## a free-standing (011) film of 12 cation layers cut from polar orthorhombic (Pca21) HfO2, polar axis c, with 3 H2O taken up on each face and 1 × (H⁺ taken off on the positive face and H⁺ added on the negative face) per 37 Å² cell
r²SCAN+rVV10 results
remark: not checked against measurements
effective coordination number (ECoN) of cation layer 1 from the positive polar face: 6.4
effective coordination number (ECoN) of cation layer 2 from the positive polar face: 6.9
effective coordination number (ECoN) of cation layer 3 from the positive polar face: 6.8
effective coordination number (ECoN) of cation layer 4 from the positive polar face: 6.8
effective coordination number (ECoN) of cation layer 5 from the positive polar face: 6.8
effective coordination number (ECoN) of cation layer 6 from the positive polar face: 6.8